CuIn₂PSe₂ (100) (I-4m2), d_slab = 8.2 Å | GGA-PBEsol | IP: 4.72 eV